Calculated properties

Within ωB97M-V//ωB97X-D3(BJ), gaseous VCl3(NHtBu) (name: (tert-butylamido)trichlorovanadium) is found to have a vanadium 3d content of the orbital containing the added electron in the relaxed negative ion of 65 %, a chlorine 3p content of the orbital containing the added electron in the relaxed negative ion of 16 %, a nitrogen 2p content of the orbital containing the added electron in the relaxed negative ion of 14 % and an rms radius of the added electron's orbital at the anion equilibrium geometry of 1.5 Å.
gaseous VH(NHMe)3 (name: hydridotris(methylamido)vanadium) was studied in ωB97M-V//ωB97X-D3(BJ), where its vanadium 3d content of the orbital containing the added electron in the relaxed negative ion equals 80 %, its nitrogen 2p content of the orbital containing the added electron in the relaxed negative ion equals 13 % and its rms radius of the added electron's orbital at the anion equilibrium geometry equals 1.3 Å.